Simulation summary

Compound  Case  Theory  Remark  Result
conversion of [MoO2(H3SiO4)2(H2O)2] to [MoO2(H3SiO4)2(OH)]⁻ in water by H⁺ dissociation coupled with H2O elimination  ligand, in any protonation state: silicate  ωB97M-V/SMD//B3LYP-D4 with 12 explicit outer waters  this method missed its lab check; the method's mean absolute error on like measurements is 1.6 log units  negative base-10 logarithm of the acid dissociation constant at 25 °C 5.6; ΔG° of reaction at 25 °C 32.0 kJ mol⁻¹
H⁺ release from aqueous [Fe(C2O4)(H2O)4]⁺ to form dissolved [Fe(C2O4)(OH)(H2O)3]  ligand, in any protonation state: oxalate  PBE0-D3(BJ)/SMD//B3LYP-D4 with no outer waters and a literature proton hydration energy  the same calculation in ωB97M-V/SMD missed its lab check; the method's mean absolute error on like measurements is 4.1 log units  negative base-10 logarithm of the acid dissociation constant at 25 °C 0.6
[Y(H2O)8]³⁺(aq) ⇌ [Y(OH)(H2O)7]²⁺(aq) + H⁺(aq)  -  DLPNO-CCSD(T)/CBS//B3LYP-D4 plus ωB97M-V/SMD solvation with no outer waters and a literature proton hydration energy  the same calculation in ωB97M-V/SMD missed its lab check; the method's mean absolute error on like measurements is 4.4 log units  negative base-10 logarithm of the acid dissociation constant at 25 °C 8.3
reaction [AlF(H2O)5]²⁺ ⇌ [AlF(OH)(H2O)4]⁺ + H⁺ in aqueous solution  -  r2SCAN-D4/SMD//B3LYP-D4 with no outer waters and a literature proton hydration energy  the same calculation in ωB97M-V/SMD missed its lab check; the method's mean absolute error on like measurements is 4.0 log units  negative base-10 logarithm of the acid dissociation constant at 25 °C 0.4
reaction [Ni(H2O)6]²⁺ ⇌ [Ni(OH)(H2O)5]⁺ + H⁺ in aqueous solution  -  ωB97M-V/SMD//B3LYP-D4 with 12 explicit outer waters  this method missed its lab check; the method's mean absolute error on like measurements is 1.6 log units  negative base-10 logarithm of the acid dissociation constant at 25 °C 7.5; ΔG° of reaction at 25 °C 42.9 kJ mol⁻¹
C4H6NO4⁻ = C4H5NO4²⁻ + H⁺ in water  ligand, in any protonation state: iminodiacetate  r2SCAN-D4/SMD//B3LYP-D4 with 12 explicit outer waters  the method's mean absolute error on like measurements is 2.0 log units; a structure keeps a stray imaginary mode  negative base-10 logarithm of the acid dissociation constant at 25 °C 7.4
[RuO2F(OH)(H2O)] = [RuO2F(OH)2]⁻ + H⁺ in aqueous solution  -  LC-ωPBE-D3(BJ)/SMD//B3LYP-D4 with no outer waters and a literature proton hydration energy  the same calculation in ωB97M-V/SMD missed its lab check; the method's mean absolute error on like measurements is 4.1 log units; a closed shell was kept, though an open one is lower  negative base-10 logarithm of the acid dissociation constant at 25 °C 4.2
conversion of aqueous [Fe(NH3)2(H2O)4]²⁺ to [Fe(NH3)2(OH)(H2O)2]⁺ and H⁺ accompanied by loss of one H2O  -  ωB97M-V/C-PCM//B3LYP-D4 with no outer waters and a literature proton hydration energy  the same calculation in ωB97M-V/SMD missed its lab check  negative base-10 logarithm of the acid dissociation constant at 25 °C 7.1
reaction [In(C2H7O7P2)(H2O)4]²⁺ ⇌ [In(C2H6O7P2)(H2O)4]⁺ + H⁺ in aqueous solution  ligand, in any protonation state: 1-hydroxyethane-1,1-diphosphonate  PBE0-D3(BJ)/SMD//B3LYP-D4 with 12 explicit outer waters  the same calculation in ωB97M-V/SMD missed its lab check; the method's mean absolute error on like measurements is 2.2 log units  negative base-10 logarithm of the acid dissociation constant at 25 °C -0.9
H⁺ release from aqueous [Co(OH)2(H2O)4]⁺ to form dissolved [Co(OH)3(H2O)3]  -  LC-ωPBE-D3(BJ)/SMD//B3LYP-D4 with no outer waters and a literature proton hydration energy  the same calculation in ωB97M-V/SMD missed its lab check; the method's mean absolute error on like measurements is 4.1 log units  negative base-10 logarithm of the acid dissociation constant at 25 °C 7.4
ionization equilibrium [PO2(OH)2]⁻ ⇌ H⁺ + [PO3(OH)]²⁻ in water  -  ωB97M-V/SMD//B3LYP-D4 with 12 explicit outer waters  this method missed its lab check; the method's mean absolute error on like measurements is 1.6 log units  negative base-10 logarithm of the acid dissociation constant at 25 °C 6.1; ΔG° of reaction at 25 °C 34.9 kJ mol⁻¹
ionization of aqueous C2H4N4 to C2H3N4⁻ and H⁺  ligand, in any protonation state: 3-amino-1,2,4-triazole  ωB97M-V/SMD//B3LYP-D4 with 12 explicit outer waters  the method's mean absolute error on like measurements is 1.1 log units  negative base-10 logarithm of the acid dissociation constant at 25 °C 11.1; ΔG° of reaction at 25 °C 63.6 kJ mol⁻¹
[Ru(OH)4(H2O)2] = [Ru(OH)5(H2O)]⁻ + H⁺ in aqueous solution  -  PBE0-D3(BJ)/SMD//B3LYP-D4 with 12 explicit outer waters  the same calculation in ωB97M-V/SMD missed its lab check; the method's mean absolute error on like measurements is 2.2 log units  negative base-10 logarithm of the acid dissociation constant at 25 °C 7.0
the aqueous equilibrium [GaF2(H2O)4]⁺ ⇌ [GaF2(OH)(H2O)3] + H⁺  -  DLPNO-CCSD(T)/CBS//B3LYP-D4 plus ωB97M-V/SMD solvation with no outer waters and a literature proton hydration energy  the same calculation in ωB97M-V/SMD missed its lab check; the method's mean absolute error on like measurements is 4.4 log units  negative base-10 logarithm of the acid dissociation constant at 25 °C 4.6
reaction [Si(C2H4NO2)2(OH)2] + H2O ⇌ [Si(C2H4NO2)2(OH)3]⁻ + H⁺ in aqueous solution  ligand, in any protonation state: glycinate  ωB97M-V/SMD//B3LYP-D4 with no outer waters and a literature proton hydration energy  this method missed its lab check; the method's mean absolute error on like measurements is 4.1 log units  negative base-10 logarithm of the acid dissociation constant at 25 °C 14.1; ΔG° of reaction at 25 °C 80.4 kJ mol⁻¹
[Si(C6H6O7)(OH)2(H2O)] = [Si(C6H6O7)(OH)3]⁻ + H⁺ in aqueous solution  ligand, in any protonation state: citrate  LC-ωPBE-D3(BJ)/SMD//B3LYP-D4 with no outer waters and a literature proton hydration energy  the same calculation in ωB97M-V/SMD missed its lab check; the method's mean absolute error on like measurements is 4.1 log units  negative base-10 logarithm of the acid dissociation constant at 25 °C 0.6